Calculated properties

HSE06 on r2SCAN geometries predicts that a Zn atom (bonded to 3 O; 3.53 Å from the defect) at an O vacancy holding one H (charge +1; as H on metal; the missing O was bonded to 1 Ga and 3 Zn; nearest metals Ga at 1.8 Å, Zn at 2.0 Å, Zn at 2.5 Å, Zn at 2.7 Å and Ga at 3.2 Å) in amorphous ternary oxide containing gallium and zinc in a mole ratio of 1 to 5 (remark: such values missed their lab check; a learned potential made the glass) has a C_Q(⁶⁷Zn) of 58.8 MHz.